Computed values

[DFT (r2SCAN)] CeBN (Cmcm, orthorhombic): cell volume per atom = 12.7 Å³/atom
[DFT (r2SCAN)] WCo₃N₅ (P3m1, trigonal): cell volume per atom = 10.4 Å³/atom
[r²SCAN+rVV10] RhMnBiSe₄ (C2/m, monoclinic): cell volume per atom = 21.5 Å³/atom
[DFT (r2SCAN)] Mn₂CrSr₂As₂O₂ (I4/mmm, tetragonal): cell volume per atom = 17.6 Å³/atom